compound; symmetry; method; remark; result
Nb3Mo2; I4/mmm; PBEsol+DMFT; -; "largest long-lived d-shell local moment in the paramagnetic state 0.058 Bohr magnetons; largest equal-time local magnetic moment of any d shell 1.745 Bohr magnetons; effective mass enhancement 1.095"
Ga3Al4P3As4; R3m, No. 160; mBEEF; -; calculated smallest valence-to-conduction band gap at the same k-point 1.642 eV
InGa2BAs3P; Cm; PET-OMAD-S (machine-learned potential); without LO-TO splitting; highest phonon wavenumber at q = 0 (without LO–TO splitting) 607 1/cm
BaCuF4; P4/mbm, No. 127; PBE0; -; incompressibility 58 GPa